First-principles data

r2SCAN on HSE06 geometries predicts that an osmium-for-titanium substitution (Os(Ti)) in antiferrodistortive strontium titanate (charge +2, spin 1, about C1 symmetry, nucleus: Ti with 6 O at 1.88 to 2.01 Å, 3.94 Å from the atom with the most spin) (remark: hardly checked against measurements for such a metal; some of the distortion may be the host's own; in a test radical the isotropic part was over 25% off the all-electron value) has an isotropic ⁴⁷Ti hyperfine coupling a of 0.81 MHz and an axial ⁴⁷Ti hyperfine coupling b (A∥ = a + 2b) of -0.09 MHz.